Simulation summary

We ran r²SCAN on MnIr2Al4 (space group R-3m) and found that its largest atomic moment is 3.51 μB, its magnetisation is 0.37 T, its size of the spin polarisation at Fermi level is 29 % and its lead of parallel spins over the best other order is 10 meV per magnetic atom.

When intermetallic NbNi (space group Pmma) is calculated with r²SCAN+rVV10 (remark: the magnetic order is undecided), the largest atomic moment is 0.16 μB, the magnetisation is 0.15 T, the size of the spin polarisation at Fermi level is 7 % and the lead of parallel spins over the best other order is 0.0 meV per magnetic atom.